{"compound": "cubic RbVN2", "space_group": "Fd-3m, no. 227", "method": "SCAN+rVV10", "calculated smallest valence-to-conduction band gap at the same k-point [eV]": 0.798}
{"compound": "tetragonal RbBrF", "space_group": "I4/mmm, no. 139", "method": "M06-2X", "calculated smallest valence-to-conduction band gap at the same k-point [eV]": 6.517}
{"compound": "La2YIn3S6", "space_group": "C2/m", "method": "DFT (PBEsol)", "calculated smallest valence-to-conduction band gap at the same k-point [eV]": 1.391}
{"compound": "cubic Cs2KGaF6", "space_group": "Fm-3m, no. 225", "system": "+3% strain along [001], no Poisson relaxation", "method": "HSE06 hybrid DFT", "calculated smallest valence-to-conduction band gap at the same k-point [eV]": 8.295, "strain energy E_s [meV atom⁻¹]": 2.450, "tension-positive uniaxial stress [GPa]": 1.632}
{"compound": "rhombohedral InGa3BP5", "space_group": "R3m, no. 160", "system": "biaxially strained by -2.25% in the (11-20) plane, cell otherwise fixed", "method": "BEEF-vdW", "calculated smallest valence-to-conduction band gap at the same k-point [eV]": 0.177}
{"compound": "monoclinic PtSnSe3", "space_group": "C2/m, no. 12", "method": "DD-RSH-CAM", "calculated smallest valence-to-conduction band gap at the same k-point [eV]": 1.716}
{"compound": "orthorhombic BaGaBO4", "space_group": "Pnma, no. 62", "method": "GW (G₀W₀@r2SCAN)", "calculated smallest valence-to-conduction band gap at the same k-point [eV]": 5.753}
{"compound": "orthorhombic Cu2AlBSe4", "space_group": "Ama2, no. 40", "method": "HSE06 hybrid DFT", "calculated smallest valence-to-conduction band gap at the same k-point [eV]": 1.042}